Simulation summary

Formula; Space group; Case; Method; Calculated band gap [eV]; observed
Ta3Fe; Cmcm; -; HSE06 hybrid DFT; 0.00; -
Hf2GaC; R-3m; -; rMS-RPBEl; 0.00; -
Ga4TeSeS2; P3m1; 1 + 1 superlattice; DFT-LDA; 0.29; -
alpha-cristobalite GeO2; P41212; -; v2-sregTM; 3.71; GeO2 (rutile, P42/mnm): band gap = 4.68 eV
NbWC2; Pmm2; 3 + 3 superlattice; mBEEF; 0.00; -
InGaSe2; -; isolated sheet, two layers, turned 180°, Se over a hollow; r2SCAN+D3(BJ); 1.47; -
LaCuAuGaGe; Imm2; 1 + 1 superlattice; MS2; 0.00; -
A-type Y2O3; P-3m1; -; BLYP; 4.16; Y2O3 (cubic, Ia-3): band gap = 5.6 eV
MoO3; P63; -; r2SCAN-L; 2.28; MoO3 (Pnma): optical gap = 3.05 eV (approximate)
CaPbTl2Se2Br2; R3m; 1 + 1 superlattice; HSE06 hybrid DFT; 1.68; -
Hf4Os2Al3In3; P-6m2; 1 + 1 superlattice; DFT-LDA; 0.00; -
Al2SbAs; P-421m; 2 + 2 superlattice; r2SCAN+D4; 1.34; -
AgAuO2; P21/m; 2 + 2 superlattice; sX-LDA; 0.55; -
Sn2SeS; P-1; 2 + 2 superlattice; N12-SX; 0.76; -
defect chalcopyrite HgGa2S4; I-4; -; DFT-LDA; 1.56; band gap = 2.84 eV (single crystal, photoelectric measurements)
Sc2CoNiZn2; Pmma; 1 + 1 superlattice; WC; 0.00; -
SnSe2; I-42d; -; r2SCAN meta-GGA; 1.69; SnSe2 (P-3m1): band gap = 1.02 eV
Mo4AlRuN2; P-6m2; 1 + 1 superlattice; SCAN; 0.00; -
GaTeSiAs; -; isolated sheet, two layers, parallel, Te over Si; HSE12; 1.60; -
NbMnFe; Imma; -; r2SCAN meta-GGA; 0.00; -
YTaS4; P2/m; -; LDA (VWN); 0.24; -
Li2Lu2Pd2SiGe; R3m; 1 + 1 superlattice; TPSS; 0.42; -
Zr2TeSe; P21/c; 2 + 2 superlattice; LAK; 0.00; -
Ti6WIr5; Cmmm; -; HSE06 hybrid DFT; 0.00; -
TaTeS3; Ama2; -; HSE12; 0.00; -
SrY2H8; P4/mmm; -; HSE06 hybrid DFT; 0.36; -
YZrNi2Al; Imm2; -; PBEsol+DMFT; 0.00; -
Hf2ZrScNb4; Cmm2; 1 + 1 superlattice; GGA-PBEsol; 0.00; -
Zn2InGaP2O2; Pm; 2 + 2 superlattice; r2SCAN meta-GGA; 0.00; -
LuOBr; -; isolated sheet, two layers, parallel, Br over Br; vdW-DF-C09; 3.56; -
CuAgSc2S4; I-4; 1 + 1 superlattice; rSCAN; 1.55; -
zincblende SiGe; -; -; AM05; 0.53; Si0.5Ge0.5 (alloy, amorphous): optical gap = 1.45 eV (film, hydrogenated a-Si,Ge:H, about 50 at.% Ge, glow discharge, Tauc plot)